{"compound": "Zr2N2O", "space_group": "C2/m, No. 12", "system": "neutral missing nitrogen atom (v(N)) (5-fold site), 30-atom simulation cell, with respect to the elemental phases", "method": "MACE-MPA-0 (machine-learned potential)", "E_f [eV]": 2.70}